DFT results

| Formula | Space group | System | Theory | Result |
|---|---|---|---|---|
| ZnAu3 | R-3m | - | DFT (PBEsol) | lowest zone-center optical phonon frequency (negative if imaginary) 46.37 cm^-1 |
| ordered Ta0.25Nb0.75N | Pm | - | DFT (PBE) | lowest zone-center optical phonon frequency (negative if imaginary) 103.1 cm^-1 |
| Al2Ni | P-3m1 | - | PET-MAD-S 1.6 (machine-learned potential) | lowest zone-center optical phonon frequency (negative if imaginary) 189.1 cm^-1 |
| ordered Mg0.75Cd0.25 | Pm-3m | - | DFT (PBEsol) | lowest zone-center optical phonon frequency (negative if imaginary) 117.9 cm^-1 |
| delafossite CuScO2 | R-3m | ε = +2.4% along [0001], all other strain components zero | DFT (PBEsol) | lowest zone-center optical phonon frequency (negative if imaginary) 137.9 cm^-1; mean electronic dielectric constant ε∞ 6.038; zero-frequency electronic refractive index (directional average) 2.457; birefringence (ne − no) -0.145 |
| Bi4NO4Cl | C2/m | - | SevenNet-0 (machine-learned potential) | lowest zone-center optical phonon frequency (negative if imaginary) -159.2 cm^-1 |
| ordered CuIn0.5Ga0.5O2 | P-3m1 | +0.5% uniaxial deformation along [0001] | MACE-MPA-0+D3(BJ) (machine-learned potential) | lowest zone-center optical phonon frequency (negative if imaginary) 43.14 cm^-1 |
| half-Heusler CoTiAs | - | strained +1.5% in shear between [001] and [110] | PET-OMAD-S (machine-learned potential) | lowest zone-center optical phonon frequency (negative if imaginary) 241.7 cm^-1 |
| Pb3Sn2Se4Te | I4mm | - | PET-MAD-S 1.6 (machine-learned potential) | lowest zone-center optical phonon frequency (negative if imaginary) -64.93 cm^-1 |
| Ga3AlP4 | Amm2 | -0.75% biaxial strain in the (001) plane | DFT (PBEsol) | lowest zone-center optical phonon frequency (negative if imaginary) 72.30 cm^-1; mean electronic dielectric constant ε∞ 10.00; zero-frequency electronic refractive index (directional average) 3.163 |
| V2Ti3CN4 | R3m | - | PET-MAD-S 1.6 (machine-learned potential) | lowest zone-center optical phonon frequency (negative if imaginary) 129.7 cm^-1 |
| NiSi2 | Fm-3m | - | revPBE | lowest zone-center optical phonon frequency (negative if imaginary) 303.5 cm^-1 |
| InSc5N6 | C2/m | - | PET-MAD-S 1.6 (machine-learned potential) | lowest zone-center optical phonon frequency (negative if imaginary) 161.4 cm^-1 |
| delta1-molybdenum mononitride | - | - | BLYP | lowest zone-center optical phonon frequency (negative if imaginary) 429.8 cm^-1 |
| PdK2C2 | P-3m1 | - | DFT (PBEsol) | lowest zone-center optical phonon frequency (negative if imaginary) 54.38 cm^-1; mean electronic dielectric constant ε∞ 5.603; zero-frequency electronic refractive index (directional average) 2.367 |
| TlIn2P3 | P3m1 | - | SevenNet-l3i5 (machine-learned potential) | lowest zone-center optical phonon frequency (negative if imaginary) 46.94 cm^-1 |